Simulation summary

With ωB97M-V//ωB97X-D3(BJ), we obtain for the gas-phase dissociation Ge(OH)(hfac)⁻ → Ge(OH)⁻ + hfac (hfac: hexafluoroacetylacetonato) (remark: not checked against measurements) a ΔE of dissociation at 0 K of 5.85 eV.

Calculations on the gas-phase dissociation ZnEt(iBu)⁺ → Zn(iBu) + C2H5⁺ with ωB97M-V//ωB97X-D3(BJ) (remark: not checked against measurements) yield a ΔE of dissociation at 0 K of 2.76 eV.

Calculations on the OH⁻ + AlF(OH) fragmentation channel of gas-phase AlF(OH)2⁻ with ωB97M-V//ωB97X-D3(BJ) (remark: not checked against measurements) yield a ΔE of dissociation at 0 K of 4.01 eV.

Calculations on the gas-phase dissociation Mo(NtBu)Cl2⁺ → MoCl2⁺ + NtBu with ωB97M-V//ωB97X-D3(BJ) (remark: not checked against measurements) yield a ΔE of dissociation at 0 K of 5.50 eV.

Calculations on the gas-phase dissociation Hf(NEtMe)⁺ → Hf + NEtMe⁺ (rearranged) with ωB97M-V//ωB97X-D3(BJ) (remark: not checked against measurements; an atom's spin-orbit lowering may be too small) yield a ΔE of dissociation at 0 K of 3.20 eV.

Calculations on the gas-phase dissociation SnH2(PMe3)⁻ (in loosely held pieces) → SnH(PMe3) + H⁻ with ωB97M-V//ωB97X-D3(BJ) (remark: not checked against measurements) yield a ΔE of dissociation at 0 K of 2.25 eV.

Calculations on the gas-phase dissociation Sb(NH2)2⁺ → Sb(NH2) + NH2⁺ with ωB97M-V//ωB97X-D3(BJ) (remark: not checked against measurements; a ground state's spin is unsure) yield a ΔE of dissociation at 0 K of 7.29 eV.

Calculations on the gas-phase dissociation BH3(thf)⁻ (in loosely held pieces) → BH2(thf)⁻ (as loosely held pieces) + H (thf: tetrahydrofuran) with ωB97M-V//ωB97X-D3(BJ) (remark: not checked against measurements; a ground state's spin is unsure; the ion is at best metastable; a dipole-bound anion wouldn't show in this basis) yield a ΔE of dissociation at 0 K of 4.30 eV.

Calculations on the gas-phase dissociation AlH2(hmds)⁻ → AlH(hmds)⁻ + H (hmds: bis(trimethylsilyl)amido) with ωB97M-V//ωB97X-D3(BJ) (remark: not checked against measurements) yield a ΔE of dissociation at 0 K of 2.46 eV.

With ωB97M-V//ωB97X-D3(BJ), we obtain for the gas-phase dissociation C2F5⁻ → C2F4 + F⁻ (parent molecule: pentafluoroethyl radical) (remark: not checked against measurements) a ΔE of dissociation at 0 K of 1.71 eV.

With ωB97M-V//ωB97X-D3(BJ), we obtain for removal of one neutral fluorine atom from GeH2F2⁺ in vacuum to leave GeH2F⁺ (remark: not checked against measurements) a ΔE of dissociation at 0 K of 1.54 eV.

Calculations on the gas-phase release of a singly charged hydrogen cation from SiHFClBr⁺ to form SiFClBr with ωB97M-V//ωB97X-D3(BJ) (remark: not checked against measurements) yield a ΔE of dissociation at 0 K of 6.50 eV.